Simulation summary

We ran PBEsol on wurtzite-type AlN with gadolinium substituted on 33.3% of the cation sites (film orientation (0001), +2% biaxial strain, Al₃₂Gd₁₆N₄₈ simulation cell, one quasi-random structure) (remark: the same calculation in r2SCAN+rVV10 missed its lab check) and found that its kt2 (electromechanical coupling) is 16.1 %.